Simulation summary

gaseous CoI, name: cobalt monoiodide by ωB97M-V without VV10//ωB97X-D3(BJ) → total dipole moment 4.92 D
gaseous CH, name: methylidyne by ωB97M-V without VV10//ωB97X-D3(BJ) → total dipole moment 1.46 D
gaseous RhH(CH3O)Cp by ωB97X-D3(BJ) → permanent dipole moment 3.16 D
gaseous GeCl3(NSi2H6), name: trichloro(disilylamino)germane by ωB97M-V without VV10//ωB97X-D3(BJ) → total dipole moment 1.46 D
gaseous BaMe2, name: dimethylbarium by ωB97M-V without VV10//ωB97X-D3(BJ) → total dipole moment 7.10 D
gaseous Hf(cyclo[NSiH2NHSiH2])(CH3)2Cp by ωB97X-D3(BJ) → permanent dipole moment 1.33 D
gaseous LaF3 by PBE0-D3(BJ) → total dipole moment 3.73 D, HOMO level -9.97 eV, calculated HOMO–LUMO gap 8.17 eV, ZPE correction to the electronic energy 11.1 kJ/mol, S° at T = 298 K 324 J/(mol K), harmonic vibrational frequency of the most intense IR band 504 cm-1
gaseous GaC3H11OSi, the monomer of Ga2(OSiMe3)2H4, from the crystal with space group C2/c, 2 formula units per primitive cell, hypothetical packing copied from the Al analogue by rev-vdW-DF2 → total dipole moment 0.85 D
gaseous LaH, name: lanthanum monohydride by ωB97M-V without VV10//ωB97X-D3(BJ) (remark: spin-contaminated) → total dipole moment 2.82 D
gaseous [AlCl2(OiPr)]2 by PBE0-D3(BJ) → total dipole moment 0.00 D, HOMO level -8.81 eV, calculated HOMO–LUMO gap 8.34 eV, ZPE correction to the electronic energy 544.0 kJ/mol, S° at T = 298 K 593 J/(mol K), harmonic vibrational frequency of the most intense IR band 720 cm-1
lithium–indium neutral-atom pair in isolation, lowest electronic state found, positive when In carries the partial positive charge by scalar-relativistic r2SCAN → dipole moment at a separation of 1.4 Å -1.98 D, dipole moment at a separation of 1.5 Å -2.00 D, dipole moment at a separation of 1.6 Å -2.07 D, dipole moment at a separation of 1.8 Å -2.33 D, dipole moment at a separation of 2 Å -3.02 D, dipole moment at a separation of 2.2 Å -3.51 D
gaseous RuF(CO)3, name: tricarbonylfluororuthenium by ωB97M-V without VV10//ωB97X-D3(BJ) → total dipole moment 2.55 D
lithium–iron neutral-atom pair in isolation, lowest electronic state found, positive when Fe carries the partial positive charge by scalar-relativistic r2SCAN → dipole moment at a separation of 1.3 Å -1.81 D, dipole moment at a separation of 1.4 Å -2.05 D, dipole moment at a separation of 1.5 Å -2.26 D, dipole moment at a separation of 1.6 Å -2.40 D, dipole moment at a separation of 1.8 Å -2.58 D, dipole moment at a separation of 2 Å -2.79 D
gaseous TiCl3(OSiH3), name: trichloro(siloxo)titanium by ωB97M-V without VV10//ωB97X-D3(BJ) → total dipole moment 2.49 D
gaseous Mo(MeCp), name: (methylcyclopentadienyl)molybdenum by ωB97M-V without VV10//ωB97X-D3(BJ) → total dipole moment 1.14 D
gaseous WFCl, name: chlorofluorotungsten by ωB97M-V without VV10//ωB97X-D3(BJ) (remark: a ground state's spin is unsure) → total dipole moment 0.62 D